orthorhombic Rb2CuTaSe4 in Fddd was studied in r2SCAN+rVV10, where its magnetization M equals 0.0 μB per atom.
Within DFT (r2SCAN), triclinic Y4Th3O12 in P-1 is found to have a magnetization M of 0.0 μB per atom.
monoclinic NiMn(CN)3 in C2/m was studied in DFT (r2SCAN), where its magnetization M equals 0.0 μB per atom.
Within r2SCAN+U, orthorhombic MnB2O4 in C222 is found to have a magnetization M of 0.0 μB per atom.
Within DFT (r2SCAN), monoclinic Ir4Si5 in P2_1/m is found to have a magnetization M of 0.0 μB per atom.
cubic CsCuBr3 (cesium tribromocuprate(II)) in Pm-3m was studied in DFT (r2SCAN), where its magnetization M equals 0.0 μB per atom.
Within DFT-PBE, hexagonal Y2RhSi3 in P6/mmm is found to have a magnetization M of 0.0 μB per atom.
Li3Cr2O5 in P1 was studied in r2SCAN+U (remark: the magnetic order is undecided), where its magnetization M equals 0.5 μB per atom.